First-principles data

Fe2P-type Pd2Ge, Pd-site Ag (Ag(Pd)) (11-fold site), with 5.56% silver
functional: optB88-vdW
DOS within ~0.4 eV of E_F: 0.205 states/eV per atom

Al2GaAu3 (P2_1/m), neutral missing Au atom (v(Au)) (next to 3 Al, 3 Au and 3 Ga), simulation box of 24 atoms
functional: HSEsol
DOS within ~0.4 eV of E_F: 0.246 states/eV per atom

CuBa2Si3 (Fmmm)
functional: DFT-LDA
DOS within ~0.4 eV of E_F: 0.411 states/eV per atom

In4AsSb3 (P3m1), neutral In-on-Sb antisite (In(Sb)) (site 1 of 3), simulation box of 32 atoms
functional: DFT-LDA
DOS within ~0.4 eV of E_F: 0.185 states/eV per atom

Ru3Mo2Si3Ge2 (P2/m), neutral Ge-on-Si antisite (Ge(Si)) (next to 2 Ge, 4 Mo, 4 Ru and 4 Si), simulation box of 30 atoms
functional: r2SCAN meta-GGA
DOS within ~0.4 eV of E_F: 0.585 states/eV per atom

Au4GeBi2 (P21/m)
functional: HSE06 hybrid DFT
DOS within ~0.4 eV of E_F: 0.339 states/eV per atom

RuSrP (P4/nmm), neutral missing Sr atom (v(Sr)), simulation box of 24 atoms
functional: HSE06 hybrid DFT
DOS within ~0.4 eV of E_F: 0.406 states/eV per atom

RhIrLa2P2O2 (P-4m2), Rh-site Mo (Mo(Rh)), 1 out of 4
functional: r2SCAN meta-GGA
DOS within ~0.4 eV of E_F: 0.249 states/eV per atom